Ca4Al6O13 in I-43m, -1% biaxial strain in the (001) plane / PBE / calculated energy gap: 3.97 eV
scandium(III) telluride, 2D slab / PBE / calculated energy gap: 0.60 eV
Bi2RuFeO6 in R3, +2% biaxial strain in the (0001) plane, other dimensions held / r2SCAN / calculated energy gap: 0.00 eV
KZnP in P63/mmc, +1% biaxial strain in the (0001) plane / GW (G0W0@PBEsol) / calculated energy gap: 1.43 eV
ordered GeSe0.25S1.75, 2D slab / WC / calculated energy gap: 0.44 eV
Ga3AlN3Sb in Pmm2 / LDA / calculated energy gap: 0.00 eV
SnGeSeTe in Pm / GLLB-SC / calculated energy gap: 0.62 eV
klockmannite copper(II) selenide, +2.4% biaxial strain in the (0001) plane / LDA / calculated energy gap: 0.00 eV